DFT results

Formula; Symmetry; Case; Theory; Remark; ΔE_f [eV]
Mg2STe; I-42d; Te_S^0 defect, 32-atom cell, μ_i = μ_i(pure element); r2SCAN; -; 1.37
PdAgO3; Cmmm; neutral O vacancy (3-fold site), 30-atom cell, from the pure elements; HSE06; doubtful: it includes the strain energy of another functional's geometry; 0.93